When YPd$_2$SiP [I4mm] is calculated with PBEsol, the mean atomic volume is 16.3 Å³ per atom. When AgHgAl2O4 [P-6m2] is calculated with rSCAN (remark: doubtful: it includes the strain energy of another functional's geometry), the ΔE$_f$ is -2.16 eV/atom. When RbTlF2 [Amm2] (1 + 1 superlattice) is calculated with r²SCAN+rVV10, the ΔE$_f$ is -2.37 eV/atom. We ran PBEsol on GeScBiS$_2$Te$_2$ [Imm2] (1 + 1 superlattice) and found that its mean atomic volume is 27.0 Å³ per atom. When MnNi$_4$Cu$_3$ [P4/mmm] is calculated with r2SCAN, the mean density of states in a window of roughly ±0.4 eV centred on E$_F$ is 0.996 states/eV per atom, the degree of spin polarisation around E$_F$ is -32.06 % and the maximum atom-resolved spin moment is 3.423 μ_B. When BaSSeSr<sub>2</sub>Te [P1, no. 1] ((1,1) superlattice) is calculated with vdW-DF-cx (remark: doubtful), the electron effective mass m* is 0.37 m_0. When MgCdC$_3$ [P2/c] (2 + 2 superlattice) is calculated with r2SCAN, the mean atomic volume is 12.1 Å³ per atom. When CaMgSn$_2$O$_6$ [Amm2] (1 + 1 superlattice) is calculated with r2SCAN, the mean atomic volume is 11.5 Å³ per atom.